Computed values

At the PET-OMat-S (machine-learned potential) level, KBiPb (Imma) (remark: doubtful: the cell and its end members may not have kept one structure) shows an energy of mixing from KBi2 and KPb2 in the Fd-3m structure of -19.07 meV/atom.